DFT results

At the SevenNet-l3i5 (machine-learned potential) level, ZrCo2Si3 [I4/mmm] (remark: without LO-TO splitting) shows a maximum zone-center phonon frequency (no LO-TO splitting) of 395 cm-1.
At the rev-vdW-DF2 level, rhombohedral ZrTeBrI [#160] shows a volume of 33.3 Å3/atom.
According to MEAM (force field), Mn3CoFe6Ni6 [I4mm] (-1.5% uniaxial strain along [001]) has a volume of 11.5 Å3/atom.
According to TASK, tetragonal ordered Sn0.5Ge0.5Se2 [#112] has an effective mass of electrons of 0.22 m_0.